We ran ωB97X-D3(BJ) on the gas-phase reaction Rh(Me-amd)(CO)2 + SiH2Cl2 → Rh(Me-amd)(SiH2Cl)Cl(CO)2 (Me-amd: N,N'-dimethylacetamidinate) (remark: the path may end in a higher isomer of the product) and found that its ΔS_rxn at 298 K and 1 bar is -181.2 J/(mol K) and its ΔZPVE from reactants to products is 5.8 kJ/mol.
When the insertion RuCl4(g) + SiH2(g) → Ru(SiH2Cl)Cl3(g) is calculated with ωB97X-D3(BJ) (remark: a ground state's spin is unsure), the ΔS_rxn at 298 K and 1 bar is -136.1 J/(mol K) and the ΔZPVE from reactants to products is 18.3 kJ/mol.
We ran ωB97X-D3(BJ) on the gas-phase ligand exchange WH2(O)F2 + SiH4 → WH3(O)F + SiH3F and found that its ΔS_rxn at 298 K and 1 bar is 13.2 J/(mol K) and its ΔZPVE from reactants to products is 3.5 kJ/mol.
We ran ωB97X-D3(BJ) on the gas-phase oxidative addition Rh(Me-amd)(CO)2 + HI → RhH(Me-amd)I(CO)2 (Me-amd: N,N'-dimethylacetamidinate) (remark: the path may end in a higher isomer of the product) and found that its ΔS_rxn at 298 K and 1 bar is -162.0 J/(mol K) and its ΔZPVE from reactants to products is 12.8 kJ/mol.
When the gas-phase insertion Pt(CH3)3Cp + SiHCl → Pt(SiHClCH3)(CH3)2Cp is calculated with ωB97X-D3(BJ), the ΔS_rxn at 298 K and 1 bar is -188.3 J/(mol K) and the ΔZPVE from reactants to products is 11.6 kJ/mol.
We ran ωB97X-D3(BJ) on the gas-phase reaction WO(NH2)2F2 + NH3 → WO(NH2)3F + HF and found that its ΔS_rxn at 298 K and 1 bar is -16.4 J/(mol K) and its ΔZPVE from reactants to products is -5.2 kJ/mol.
We ran ωB97X-D3(BJ) on the gas-phase ligand exchange MoO2(acac)2 + Al(CH3)2Cl → MoO2(acac)Cl + Al(acac)(CH3)2 (acac: acetylacetonate) and found that its ΔS_rxn at 298 K and 1 bar is 5.3 J/(mol K) and its ΔZPVE from reactants to products is 1.3 kJ/mol.
We ran ωB97X-D3(BJ) on the exchange reaction WHF5(g) + BH3(g) → WH2F4(g) + BH2F(g) and found that its ΔS_rxn at 298 K and 1 bar is 5.1 J/(mol K) and its ΔZPVE from reactants to products is 6.3 kJ/mol.
We ran ωB97X-D3(BJ) on the exchange reaction TiH2I2(g) + AlH3(g) → TiH3I(g) + AlH2I(g) and found that its ΔS_rxn at 298 K and 1 bar is 11.4 J/(mol K) and its ΔZPVE from reactants to products is 0.1 kJ/mol.
We ran ωB97X-D3(BJ) on the oxidative addition Rh(acac)(g) + SiHCl3(g) → RhH(SiCl3)(acac)(g) (acac: acetylacetonate) (remark: a ground state's spin is unsure; the bond is only partly broken in the product) and found that its ΔS_rxn at 298 K and 1 bar is -189.1 J/(mol K) and its ΔZPVE from reactants to products is 5.0 kJ/mol.
When the gas-phase ligand exchange Pt(CH2CHCH2)2 + BH3 → PtH(CH2CHCH2) + BH2CH2CHCH2 is calculated with ωB97X-D3(BJ), the ΔS_rxn at 298 K and 1 bar is 57.8 J/(mol K) and the ΔZPVE from reactants to products is 4.1 kJ/mol.
We ran ωB97X-D3(BJ) on the gas-phase reaction BHBr2 + H2 → BH2Br + HBr and found that its ΔS_rxn at 298 K and 1 bar is 22.8 J/(mol K) and its ΔZPVE from reactants to products is 7.4 kJ/mol.
When the gas-phase ligand exchange SiH2I2 + SiH2I2 → SiHI3 + SiH3I is calculated with ωB97X-D3(BJ), the ΔS_rxn at 298 K and 1 bar is -10.4 J/(mol K) and the ΔZPVE from reactants to products is -1.7 kJ/mol.
When the gas-phase ligand exchange Pt(CH3)3Cp + Al(CH3)3 → Pt(CH3)4 + Al(CH3)2Cp is calculated with ωB97X-D3(BJ), the ΔS_rxn at 298 K and 1 bar is 8.0 J/(mol K) and the ΔZPVE from reactants to products is -2.6 kJ/mol.
When the gas-phase addition Ta((CH3)3CN)(N(CH3)2)3 + BCl3 → Ta(BCl2NC(CH3)3)(N(CH3)2)3Cl is calculated with ωB97X-D3(BJ) (remark: a species has a lower, rearranged form), the ΔS_rxn at 298 K and 1 bar is -204.3 J/(mol K) and the ΔZPVE from reactants to products is 14.9 kJ/mol.
When the gas-phase reaction Ti(OMe)3(OEt) → Ti(OMe)3 + OEt is calculated with PBE0-D3(BJ) (remark: not checked against measurements), the entropy of reaction at 298 K and 1 bar is 196 J/(mol K).
We ran ωB97X-D3(BJ) on the insertion SiF4(g) + SiF2(g) → SiF3SiF3(g) and found that its ΔS_rxn at 298 K and 1 bar is -156.3 J/(mol K) and its ΔZPVE from reactants to products is 6.7 kJ/mol.
We ran ωB97X-D3(BJ) on the formation of Al(C2H4)(C2H5)2 and HBr from Al(C2H5)3 and a free Br atom via gas-phase abstraction and found that its ΔS_rxn at 298 K and 1 bar is 18.6 J/(mol K) and its ΔZPVE from reactants to products is -15.8 kJ/mol.
We ran ωB97X-D3(BJ) on the gas-phase abstraction Ru(PhEt)(chd) + F → Ru(cyclo[CH2CHCHCHCHCH])(PhEt) + HF (PhEt: ethylbenzene, chd: 1,3-cyclohexadiene) and found that its ΔS_rxn at 298 K and 1 bar is 27.8 J/(mol K) and its ΔZPVE from reactants to products is -12.5 kJ/mol.
We ran ωB97X-D3(BJ) on the gas-phase ligand exchange ScBr3 + SiCl(CH3)3 → ScBr2Cl + SiBr(CH3)3 and found that its ΔS_rxn at 298 K and 1 bar is 10.9 J/(mol K) and its ΔZPVE from reactants to products is -0.1 kJ/mol.
We ran ωB97X-D3(BJ) on the gas-phase protolysis MoH2Cp2 + CH3CH2OH → MoH(CH3CH2O)Cp2 + H2 and found that its ΔS_rxn at 298 K and 1 bar is -54.1 J/(mol K) and its ΔZPVE from reactants to products is -19.1 kJ/mol.
When the gas-phase reaction HCl + Si(OSiH3)3 → H + SiCl(OSiH3)3 (second reactant: a molecular model of an E′ centre, which is a threefold Si with an unpaired electron; surface modeled: silica) is calculated with ωB97X-D3(BJ), the ΔS_rxn at 298 K and 1 bar is -54.4 J/(mol K).
We ran ωB97X-D3(BJ) on the gas-phase reaction Ta(CH3)3Cl2 + HI → Ta(CH3)2Cl2I + CH4 and found that its ΔS_rxn at 298 K and 1 bar is -8.9 J/(mol K) and its ΔZPVE from reactants to products is 13.9 kJ/mol.
When the gas-phase reaction Ru(C2H5)Cp(CO)2 + SiF(OH)(OSiH3)2 → Ru(OSiF(OSiH3)2)Cp(CO)2 + C2H6 (second reactant: a molecular model of a silanol beside a fluoride; surface modeled: silica) is calculated with ωB97X-D3(BJ), the ΔS_rxn at 298 K and 1 bar is -55.2 J/(mol K) and the ΔZPVE from reactants to products is 0.4 kJ/mol.